Computed values

Q: What does DFT-r2SCAN give for Zr$_{3}$IrGa$_{3}$ (Cmcm, No. 63)?
A: The states at Fermi level with spin-orbit coupling is 0.53 per eV per atom.

Q: What does DFT-r2SCAN give for NiRh$_{2}$Ir (P4mm, No. 99)?
A: The states at Fermi level with spin-orbit coupling is 1.07 per eV per atom and the cohesive energy with spin-orbit coupling is 5.35 eV/atom.

Task: estimate the DFT-r2SCAN result for MnAu$_{4}$Zn (C2/m, No. 12).
Answer: states at Fermi level with spin-orbit coupling 0.30 per eV per atom

Q: What does DFT-r2SCAN give for Pd$_{4}$Pt$_{5}$Sn$_{4}$ (I4/m, No. 87)?
A: The states at Fermi level with spin-orbit coupling is 0.42 per eV per atom.